{"compound": "Si", "system": "(B_{Si} + Co_{i}) complex, charge 0, spin 1, about C3v symmetry, nucleus: Co with 1 B at 2.17 Å and 9 Si at 2.44 to 2.79 Å, part of the defect and with the most spin", "method": "DD-PBE0 on HSE06 geometries", "Voronoi spin population of the atom [electrons]": 1.577}